Computed values

the aqueous cleavage of the Si-O bond of Si(OSiH3)(OH)2-OSiH3 (a cluster model of SiO2) by H3PO4 (2 further explicit waters, etchant at 1 mol/L, associative path) was studied in ωB97M-V/C-PCM//B3LYP-D4 (remark: this method missed its lab check; in ωB97M-V/SMD it lies below a neighboring minimum, so is no barrier from that side), where its Gibbs free energy change from the isolated reactants to transition state 3 (silicon–oxygen bond scission) at 25 °C equals 55.2 kJ/mol. the rupture of the Si–N bond of Si(OH)2F-NHSiH3 (a molecular model of silicon nitride) by the OH⁻ anion together with the N(CH3)4⁺ cation in water (1 M pre-complexed etchant, +3 explicit H2O, associative route) was studied in PBE0-D3(BJ)/SMD//B3LYP-D4 (remark: this method missed its lab check; in ωB97M-V/SMD it lies below a neighboring minimum, so is no barrier from that side), where its ΔG(TS3, H transfer) vs. separated reactants at 25 °C equals 2.9 kJ/mol. Within r²SCAN-D4/SMD//B3LYP-D4, the cleavage of the Ge-O bond in GeF3-OSi(OH)3 (a model cluster for Ge silicate) by aqueous HCl (1 M pre-complexed etchant, +3 explicit H2O, associative route) (remark: this method missed its lab check; in ωB97M-V/SMD it lies below a neighboring minimum, so is no barrier from that side) is found to have a ΔG(TS3, H transfer) vs. separated reactants at 25 °C of -42.5 kJ/mol and a ΔG(TS4) vs. separated reactants (H transfer, 25 °C) of -29.9 kJ/mol. Within PBE0-D3(BJ)/SMD//B3LYP-D4, the aqueous cleavage of the Si-N bond of Si(NH2)2(OH)-NHSiH3 (a cluster model of silicon nitride) by NH2OH attacking through its O (1 M etchant, 3 more waters treated explicitly, associative channel) (remark: this method missed its lab check; in ωB97M-V/SMD it lies below a neighboring minimum, so is no barrier from that side) is found to have a ΔG(TS3, H transfer) vs. separated reactants at 25 °C of 39.6 kJ/mol.